Simulation summary

* GdNiGa (space group P$\bar{6}$2m, No. 189): r²SCAN electronic DOS in a window of about ±0.4 eV centered on the Fermi energy 0.649 states/eV per atom, near-E$_{F}$ spin polarization 2.79 %, highest spin magnetic moment among all atomic sites 6.884 μB